Simulation summary

At the rev-vdW-DF2 level, the reaction MoCp(CO)2(NO)* → MoCp(CO)2* + NO* on Mo(110) precovered with 9.1 CO per nm² (1.75 nm² cell) (remark: this method missed its lab check on clean surfaces' barriers; the barrier may be too high, as the path starts above the reactants' lowest state; the saddle has no imaginary mode on a rigid slab; a lower path, on which other bonds change too, may exist; any barrier to entering the layer is left out) shows an E_a,app (from the gas-phase reactant) of -3.29 eV.
At the RPBE//rev-vdW-DF2 level, the reaction Ni(Me-amd)2* → Ni(CH3NC(CH3)NCH2)(Me-amd)* + H* on Ni/Si-terminated NiSi(111) precovered with 3.9 I per nm² (1.54 nm² cell, Me-amd: N,N'-dimethylacetamidinate) (remark: the barrier may be far too high, as the path may not begin at the reactant's lowest pose; the layer rearranges into a higher form than its reference, and a lower one may exist) shows an E_a,app (from the gas-phase reactant) of 1.07 eV and a change in apparent activation energy relative to the clean surface, both measured from the gas phase of 2.02 eV.
At the optB88-vdW//rev-vdW-DF2 level, the reaction Ru(tmm)(CO)3* → Ru(tmm)(CO)2* + CO* on Ru(10-15) precovered with 2.4 tmm per nm² (1.69 nm² cell, tmm: trimethylenemethane) (remark: the same calculation in rev-vdW-DF2 missed its lab check on clean surfaces' barriers) shows an E_a,app (from the gas-phase reactant) of -2.94 eV.
At the rev-vdW-DF2 level, the reaction Rh(C2H4)2(Cp)* → Rh(C2H4)(Cp)* + C2H4* on Rh(211) precovered with 7.9 NH per nm² (1.78 nm² cell) (remark: this method missed its lab check on clean surfaces' barriers; the layer rearranges into a higher form than its reference, and a lower one may exist; any barrier to entering the layer is left out) shows an E_a,app (from the gas-phase reactant) of 0.08 eV.
At the RPBE//rev-vdW-DF2 level, CH3CH2OH(ads) → CH3CH2O(ads) + H(ads) on Ir(111) with 1.9 nm⁻² of preadsorbed hexafluoroacetylacetonate (1.61 nm² cell, hfac: hexafluoroacetylacetonate) (remark: any barrier to entering the layer is left out) shows an E_a,app (from the gas-phase reactant) of 1.08 eV.
According to rev-vdW-DF2, the dissociation of adsorbed Co(CO)3(NO) into adsorbed Co(CO)3 and NO on Si-terminated CoSi2(111) with 5.4 preadsorbed Co atoms per nm² (1.12 nm² cell) (remark: this method missed its lab check on clean surfaces' barriers) has an E_a,app (from the gas-phase reactant) of -2.04 eV.